V2Sn (space group I4/mmm), -1% biaxial strain in the (100) plane
functional: PBEsol
lowest optical phonon at the zone centre (negative if imaginary): 183.7 cm⁻¹

Ta3AlC2 (space group P63/mmc), at 4 GPa
functional: r2SCAN
lowest optical phonon at the zone centre (negative if imaginary): 51.77 cm⁻¹

m-hafnium oxide, +4.5% [100]/[010] shear strain
functional: PBEsol
lowest optical phonon at the zone centre (negative if imaginary): 106.2 cm⁻¹
mean electronic relative permittivity: 4.952
long-wavelength refractive index (mean over directions): 2.225
measured: HfO2 (monoclinic, P21/c): refractive index 1.88 (film, at 630 nm, sputtered 120 min, 410 nm thick, spectrophotometry); unstrained HfO2 (phase not stated): electronic permittivity 4 (refractive index squared)

NiPtRu2 (space group Cmmm, orthorhombic)
functional: PBEsol
lowest optical phonon at the zone centre (negative if imaginary): 89.00 cm⁻¹
electron-phonon coupling constant λ: 0.624
electrons' mean free path at 300 K: 3.469 nm